bare Mo(110), (diisopropylamino)silane adsorbed on a full inhibitor layer of (dimethylamino)trimethylsilane (bound by SiMe3(NMe2) → SiC5H14N* + ½ H2; 2.0 per nm²), less one molecule per cell,, 1.54 nm² cell
functional: r²SCAN+rVV10
remark: not checked against measurements
E_ads of the molecule (negative = bound): -3.44 eV

the gas-phase reaction SnMe3(NEtMe) → SnHMe3 + MeN=CHMe
functional: PBE0-D3(BJ)
remark: not checked against measurements
H_TS − H_reactants at 298 K, single step: 234.5 kJ/mol
activation entropy ΔS‡ at T = 298 K and p = 1 bar for a single step: -6 J/(mol K)

one Ir adatom on the Cu(100) surface biaxially compressed by 1.5%
functional: RPBE
remark: not checked against measurements
hopping barrier along the easiest diffusion direction: 1.059 eV
energy barrier for the exchange mechanism with a surface atom: 0.758 eV

TiN(111) covered by 2/3 ML O + 1/3 ML OH, both on the N sites that continue the bulk lattice, N atom (in a molecule with no bond to the surface; bonded to H and 3 C; donating an H bond to O) of intact adsorbed NMe3, coverage 1.08 per nm²
functional: r²SCAN on r²SCAN+rVV10 geometries
remark: an idealized termination
atoms-in-molecules (AIM) charge on N in the ground state: -1.17 e

GaN:Nd (33.3 cat%), layered hexagonal structure with the layers fixed flat, stress-free, one quasi-random Ga32Nd16N48 cell
functional: HSE06 on r²SCAN+rVV10 geometries
remark: this method missed its lab check; 4f levels left out
theoretical energy gap (counting any defect levels): 2.1 eV

ZnInGaO4 (R3m), interstitial Ar
functional: DFT-HSE06
remark: the carriers may be the host's own; a lower state may be missing; this method missed its lab check
maximum stable charge state: 2 e
lowest stable charge state q: 0.00 e

reactant complex of the gas-phase reaction Al(CH3CH(CH3)O)(CH3)2 + Si(CH3)(OSiH3)3 → Al(CH3)3 + Si(OSiH3)3(OCH(CH3)2), singlet; second reactant: a molecular model of a methyl; surface modeled: a low-k organosilicate
functional: ωB97X-D3(BJ)
S − ΣS(free reactants) at 298 K, 1 bar: -237.7 J/(mol K)
r(Al–O) for the extra bond linking the two reactants: 1.88 Å
bond order (Mayer) of the additional Al···O bonding interaction between the reactants: 0.58
sum of Hirshfeld atomic charges Σq over the fragment from reactant 1: 0.06 e

OH-terminated α-cristobalite SiO2(101), 4.9 single SiOH/nm², reaction O-Hf(C5H5)(NMe2)2* → O-HfH(C5H5)(NMe2)* + MeN=CH2 (β-hydride elimination; following O-H* + HfCp(NMe2)3 → O-Hf(C5H5)(NMe2)2* + HNMe2; the grafted Hf is bonded to one O of the surface), 1.63 nm² cell
functional: RPBE//r²SCAN+rVV10
remark: not checked against measurements; a lower path may exist
reaction barrier: 2.03 eV
backward barrier from the adsorbed products: 0.77 eV
E_a,overall incl. desorption (largest energy increase from any state to a later one): 2.03 eV

amorphous Al2O3 with 7.2 OH per nm², Al atom (bonded to C and 2 Cl, and to O of the surface) of intact adsorbed AlMeCl2, coverage 0.90 per nm²
functional: PBEsol ΔSCF on r²SCAN+rVV10 geometries
remark: its lab check passed, but had no case like this; one small patch, and a learned potential made the glass; the surface is metastable, as it has a lower form
Al 2p3/2 CLS relative to the substrate component: 0.42 eV

amorphous Si3N4 with surface densities of 4.3 NH2 and 4.3 NH per nm², reaction N-H* + Ta(NtBu)(NMe2)3 → N-Ta(NHtBu)(NMe2)3* (Ta(NtBu)(NMe2)3 = (tert-butylimido)tris(dimethylamido)tantalum), 1.16 nm² cell
functional: optB88-vdW//r²SCAN+rVV10
remark: r2SCAN+rVV10 missed its lab check on barriers; its edge-sharing tetrahedra may be unusually reactive; one patch of a glass that a learned potential made; the slab has a lower form
apparent barrier (transition state vs. separated reactants): -0.65 eV

amorphous In-Zn oxide (In:Zn = 2:1), In atom (neighbours O at 2.06, 2.07, 2.10, 2.10 and 2.33 Å; H at 2.29 Å; nearest metal Zn at 3.19 Å; 2.17 Å from the defect) at an O vacancy holding two H (charge +1; as two H on metals; the missing O was bonded to 3 In and 1 Zn; nearest metals In at 2.2 Å, In at 2.2 Å, In at 2.5 Å, Zn at 2.6 Å and In at 3.3 Å)
functional: HSE06 on r²SCAN geometries
remark: a learned potential made the glass; the structure isn't a minimum in HSE06; this method's Ga and In couplings were 30 to 70% too small in two measured radicals; the isotropic part lacks core polarization; this form is never the stable one in HSE06
¹¹⁵In isotropic hyperfine coupling constant: -107 MHz
principal value of A(¹¹⁵In) with the smallest magnitude: -94.0 MHz
A_mid(¹¹⁵In) (hyperfine principal value of intermediate magnitude): -112 MHz
A_max(¹¹⁵In) (hyperfine principal value of largest magnitude): -113 MHz

bare Ru(0001) surface, full inhibitor layer of N,N-dimethylaniline (bound by PhNMe2 → C8H10N* + ½ H2), 1.57 nm² cell, 1.9 molecules per nm²
functional: r²SCAN+rVV10
diameter of the largest gap after removing the most weakly bound molecule: 6.9 Å
fractional coverage based on van der Waals radii: 0.90
largest opening diameter: 1.9 Å
average adsorbate height above the surface (to the top atom of each molecule): 4.2 Å

TaN(001)/amorphous HfO2/TaN(001) with an excess of 4.8 O atoms nm⁻², Ta atom (bonded to 2 O at 2.01 to 2.05 Å and 5 N at 2.22 to 2.26 Å; in the electrode's outer plane) in a stack
functional: DFT-r2SCAN
remark: one small model of the interface; the stack has a lower, rebuilt form
tantalum net charge from Bader partitioning of the ground-state density: 2.61 e

a-WO3 with 4.1 OH/nm² (W native oxide model), (benzene)(1,3-cyclohexadiene)ruthenium adsorbed, 1.46 nm² cell, gas at 10 Pa
functional: transition-state theory on rev-vdW-DF2//r²SCAN+rVV10
remark: not checked against measurements; one patch of a glass that a learned potential made
lg θ_eq for molecular adsorption at 250 °C, with no reactions considered: -6.9

single Cl adatom on the Co(0001) surface
functional: RPBE
shortest distance to an Co atom at the transition state of the lowest-barrier hop: 2.33 Å
transition-state height above the clean surface's topmost atom, for the lowest-barrier hop: 1.99 Å
net Bader charge at the saddle point of the lowest-energy hopping path: -0.54 e
magnitude of the Hirshfeld atomic spin population N↑ − N↓ of the adatom at the easiest hop's saddle point: 0.09 Bohr magnetons

the reaction Ir(EtCp)(cod)* → Ir(cyclo[CCH2CH2CHCHCH2CH2CH])(EtCp)* + H* on Ir(111) precovered with 0.6 (EtCp) per nm², 1.61 nm² cell, cod: 1,5-cyclooctadiene
functional: RPBE//rev-vdW-DF2
remark: any barrier to entering the layer is left out
apparent activation energy relative to the gas-phase reactant: 1.64 eV

4H-carborundum, interstitial tungsten atom, 4H polytype, charge +3, spin 1/2, about Cs symmetry
functional: DD-PBE0 on HSE06 geometries
summed spin population Σρ(C): 0.43 electrons
summed spin population Σρ(Si): 0.17 electrons
summed spin population Σρ(W): 0.40 electrons

single gas-phase pair of neutral He and O atoms, lowest electronic state found, spin-unrestricted
functional: scalar-relativistic r²SCAN
spin-squared expectation value ⟨S²⟩ at 2 Å: 2.01
spin-squared expectation value ⟨S²⟩ at 2.2 Å: 2.01
spin-squared expectation value ⟨S²⟩ at 2.4 Å: 2.01

polar orthorhombic (Pca21) Hf0.75Zr0.25O2 with uncompensated vacancies on 6.25% of the O sites, stress-free, one quasi-random Hf24Zr8O60 cell, single domain, axis 1 the long one and 3 along the polarization as counted from fluorite
functional: DFT (LDA)
remark: not checked against measurements
elastic constant C11: 396 GPa
elastic constant C22: 382 GPa
elastic constant C33: 334 GPa
elastic constant C23: 126 GPa
elastic constant C13: 128 GPa
elastic constant C12: 166 GPa

molecular O2 at an interstitial site in a-In-Ga-O (In:Ga atomic ratio 2:1), charge -2, as a peroxide ion, with O bonded to In at 2.29 Å, and O bonded to Ga at 2.05 Å, Ga at 2.21 Å, In at 2.22 Å
functional: DFT-r2SCAN
remark: a learned potential made the glass; in a larger cell the conduction band may take its electrons
oxygen–oxygen bond length: 1.484 Å
highest harmonic LVM wavenumber of the defect in a rigid host: 838 1/cm
average Bader charge of those O atoms: -0.71 e

amorphous In-Ga-Zn oxide (In:Ga:Zn = 4:2:3), In atom (bonded to 5 O and 1 H; to 5 O without the defect; 2.12 Å from the defect) at interstitial H (charge -1; as H on metal; nearest metals In at 1.9 Å, In at 2.1 Å, In at 3.0 Å, Zn at 3.3 Å and Ga at 3.6 Å)
functional: HSE06 on r²SCAN geometries
remark: such values missed their lab check, which had only other elements; a learned potential made the glass; usually not the lowest form at this charge
QCC C_Q for In-115: -278 MHz

bilayer of α-In2Se3-type Ga2Se3 (fourfold side up) on α-In2Se3-type Ga2Se3 (fourfold side down) in AbBcA CaBbC stacking, sites lettered from the bottom, anions in capitals
functional: DFT (LDA)
remark: not checked against measurements
theoretical energy gap: 0.8 eV

gas-phase reaction Al(CH3O)Cl2 → AlHCl2 + HCHO
functional: transition-state theory on CCSD(T)//PBE0-D3(BJ) with Lindemann falloff
remark: the same calculation in ωB97M-V missed its lab check on main-group rates; the saddle lies below the separated products
log₁₀ of the unimolecular rate constant k_uni (s⁻¹) at 300 °C in 100 Pa of N2: -4.2

hexagonal indium mononitride (P6_3mc), C_N at the (0001) I1 stacking fault, charge -1
functional: DFT-r2SCAN
carbon Bader net charge at the nearest site to the fault plane: -1.50 e
shortest interatomic distance from C at the site adjacent to the fault plane (closest site): 2.15 Å
net atomic charge of C from Bader analysis, far from the fault: -1.51 e
C nearest-neighbour distance far from the fault plane: 2.148 Å

gas-phase dissociative electron attachment e⁻ + Ir(EtCp)(C2H4)2 → Ir(C2H4)2⁻ + EtCp
functional: B2GP-PLYP-D3(BJ)//ωB97X-D3(BJ)
remark: not checked against measurements
0 K thermochemical threshold energy: 3.17 eV

Cl-terminated Si(100)-(2×1) (one Cl per dimer atom), one impact of a neutral 35 eV Ar atom, incident along the normal, aimed at a point 0.1 Å from the middle of the widest gap between the top atoms, on a line that passes 1.90 Å from Si 1.2 Å below the top and 0.15 Å from Si 2.5 Å below the top, slab at 0 K, at the moment of the greatest force on the projectile
functional: r²SCAN molecular dynamics
remark: the slab is thin for this impact; one trajectory, not a mean
vertical distance of the projectile below the host's top atom (negative above it): 1.20 Å

amorphous In-Ga-Zn oxide (In:Ga:Zn = 1:2:1), O atom (bonded to 4 Zn; to 3 Zn without the defect; 2.49 Å from the defect) at interstitial H (charge -1; as H on metal; nearest metals Zn at 1.8 Å, In at 1.9 Å, Zn at 2.8 Å, Ga at 3.0 Å and Zn at 3.2 Å)
functional: DFT-r2SCAN
remark: not checked against measurements; a learned potential made the glass; usually not the lowest form at this charge; includes a lasting rearrangement of the glass; without the cell's charged background, about 0.2 eV higher per unit of positive charge; with the core hole its sign may differ
ΔE_B(O 1s, initial state) with respect to the pristine-film O average: -0.86 eV
change in the atom's initial-state O 1s binding energy on introducing the defect: -0.14 eV

C49 titanium disilicide
functional: r²SCAN + Boltzmann transport
remark: this method missed its lab check
ρ_a(295 K), phonon-limited: 13.8 μΩ·cm
electrical resistivity due to phonon scattering at 295 K, current along b: 36.8 μΩ·cm
ρ_c(295 K), phonon-limited: 13.0 μΩ·cm
orientationally averaged phonon-limited resistivity at 295 K: 17.0 μΩ·cm

a-HfO2/a-SiO2 interface with a nearby oxygen vacancy, 3.1 Å into the amorphous SiO2 from interface 1, at a site bonded to 2 Si
functional: DFT-HSE06
remark: one site in one model
net spin magnetic moment in charge state -1: 1 Bohr magnetons
smallest Si-Si interatomic distance across the vacant site (charge state -1): 2.88 Å
largest Hirshfeld atomic magnetic moment, on Si, in charge state -1: 0.41 Bohr magnetons

gaseous InH3(NMe3), name: trihydrido(trimethylamine)indium
functional: ωB97X-D3(BJ)
center-to-ligand In-H separation: 1.739 Å
In–N interatomic distance: 2.345 Å
bond angle ∠(H–In–H): 119 °
∠H–In–N: 97 °

monoclinic HfO2 (P21/c), Ni on Hf's site, charge 0, spin 1, about C1 symmetry, nucleus: Ni with 6 O at 1.86 to 2.18 Å, part of the defect and with the most spin
functional: r²SCAN on HSE06 geometries
remark: the ground state is unsure
∫(ρ↑ − ρ↓) dV over the atom's Voronoi cell: 0.973 electrons

amorphous In-Ga oxide (In:Ga = 1:5), O atom (bonded to 1 In and 2 Ga; 2.90 Å from the defect) at an O vacancy (charge 0; the missing O was bonded to 3 Ga; nearest metals Ga at 1.5 Å, Ga at 1.6 Å, Ga at 2.2 Å, Ga at 3.5 Å and Ga at 3.9 Å)
functional: HSE06 on r²SCAN geometries
remark: such values missed their lab check; a learned potential made the glass
¹⁷O QCC (C_Q): 5.06 MHz